Computed values

r2SCAN run on cubic Hf3 Ni3 Sb4 [#220] finished: net magnetic moment μ = 0.00 μ_B/atom
r²SCAN+rVV10 run on rhombohedral In2 Se2 Te1 [#166] finished: net magnetic moment μ = 0.00 μ_B/atom
r2SCAN run on hexagonal C2 Re2 Ta1 [#194] finished: net magnetic moment μ = 0.00 μ_B/atom
r2SCAN run on Ni2IrPt2 [P2/m] finished: net magnetic moment μ = 0.58 μ_B/atom
r2SCAN run on hexagonal Cs1 O2 Pr1 [#194] (remark: 4f moments left out) finished: net magnetic moment μ = 0.00 μ_B/atom
r²SCAN+rVV10 run on tetragonal Hf1 O1 S1 [#129] finished: net magnetic moment μ = 0.00 μ_B/atom
r2SCAN run on cubic Ir3 O11 Pb2 Sr1 [#201] (remark: the magnetic order is undecided) finished: net magnetic moment μ = 0.02 μ_B/atom
r2SCAN run on rhombohedral Be10 C4 Mg1 N2 [#166] finished: net magnetic moment μ = 0.00 μ_B/atom
optB86b-vdW run on orthorhombic Br1 In1 [#63] finished: net magnetic moment μ = 0.00 μ_B/atom
r²SCAN+U run on orthorhombic Cr1 Mo2 Nb1 O10 [#31] finished: net magnetic moment μ = 0.00 μ_B/atom
r²SCAN+rVV10 run on rhombohedral Bi9 Lu6 Pb1 Te24 [#160] finished: net magnetic moment μ = 0.00 μ_B/atom
r2SCAN run on tetragonal Bi4 Co4 Mn2 Nb1 [#123] finished: net magnetic moment μ = 1.04 μ_B/atom
optB86b-vdW run on epsilon-MoO3 finished: net magnetic moment μ = 0.00 μ_B/atom
r2SCAN run on Na2Si2O5 [P21/c] finished: net magnetic moment μ = 0.00 μ_B/atom
r²SCANh run on tetragonal Al2 Mg1 N4 Sn1 [#82] finished: net magnetic moment μ = 0.00 μ_B/atom
r2SCAN run on orthorhombic Au1 Hf15 Nb1 O48 Ti7 [#35] finished: net magnetic moment μ = 0.00 μ_B/atom
r2SCAN run on monoclinic C6 Nb9 Sb2 [#8] finished: net magnetic moment μ = 0.00 μ_B/atom
r²SCAN+rVV10 run on tetragonal Al1 Bi1 O6 Sn1 [#102] finished: net magnetic moment μ = 0.00 μ_B/atom
r²SCAN+U+rVV10 run on monoclinic Ni1 O7 Se2 [#4] finished: net magnetic moment μ = 0.00 μ_B/atom
r2SCAN run on tetragonal Co6 Nb1 Te4 [#123] finished: net magnetic moment μ = 0.00 μ_B/atom
r2SCAN run on LiCuZnTe2 [R3m] finished: net magnetic moment μ = 0.00 μ_B/atom
r2SCAN run on tetragonal As2 Mn1 Rb1 Zn1 [#131] finished: net magnetic moment μ = 0.80 μ_B/atom
r²SCAN+rVV10 run on PbTeSe3 [R3c] finished: net magnetic moment μ = 0.00 μ_B/atom
r2SCAN run on cubic Cd2 Ge1 S4 [#227] finished: net magnetic moment μ = 0.00 μ_B/atom
r²SCAN+rVV10 run on trigonal As2 Te1 [#164] finished: net magnetic moment μ = 0.00 μ_B/atom
r2SCAN run on Ba3PbBi4O12 [R-3] finished: net magnetic moment μ = 0.00 μ_B/atom
r2SCAN run on orthorhombic Cu4 Pt7 Ti3 [#65] finished: net magnetic moment μ = 0.00 μ_B/atom
r²SCANh run on triclinic Be1 In7 O32 S1 V7 [#1] finished: net magnetic moment μ = 0.00 μ_B/atom
r²SCAN+rVV10 run on rhombohedral Na1 O4 Sr3 Tl1 [#166] finished: net magnetic moment μ = 0.00 μ_B/atom
r2SCAN run on orthorhombic Br1 I4 K1 Sn2 [#63] finished: net magnetic moment μ = 0.00 μ_B/atom
r2SCAN run on GaSbO4 [P21/c] finished: net magnetic moment μ = 0.00 μ_B/atom
r²SCAN+rVV10 run on triclinic Ba3 C6 Sr1 [#1] finished: net magnetic moment μ = 0.00 μ_B/atom